{"formula": "Cu3SbS4", "sg": "P-43m", "case": "-3% biaxial strain in the (110) plane, other dimensions held", "xc": "r²SCAN", "density of states within about 0.2 eV of the Fermi energy [states/eV per atom]": 0.193, "energy relative to the unstrained structure [meV per atom]": 3.602, "average in-plane stress (tensile positive) [GPa]": -1.418}